Computed values

We ran r2SCAN meta-GGA on La2MgZnS5 (Cmc21) and found that its K0 is 76 GPa.
We ran r2SCAN meta-GGA on ZrRhGa2 (Cmcm) and found that its K0 is 152 GPa.
When NaBiW2O8 (I-4) is calculated with r2SCAN meta-GGA, the K0 is 80 GPa.
We ran r2SCAN meta-GGA on Y3Rh3InSn2 (Amm2) and found that its K0 is 112 GPa.
When CaScSb2 (R-3m) is calculated with r2SCAN+rVV10, the K0 is 52 GPa.
We ran r2SCAN meta-GGA on KAuC2 (P4/mmm) and found that its K0 is 40 GPa.
When Mn3GeCl8 (R-3m) is calculated with r2SCAN+U+rVV10, the K0 is 23 GPa.
We ran r2SCAN meta-GGA on AlSiP (R3m) and found that its K0 is 91 GPa.
We ran r2SCAN meta-GGA on Nb4Co2C (Fd-3m) and found that its K0 is 216 GPa.
We ran r2SCAN+rVV10 on C4H10Cl4O2W (Cc) and found that its K0 is 12 GPa.
When VNi2 (Cmcm) is calculated with r2SCAN meta-GGA, the K0 is 223 GPa.
We ran r2SCAN meta-GGA on Ca6Sn2O (P-3m1) and found that its K0 is 41 GPa.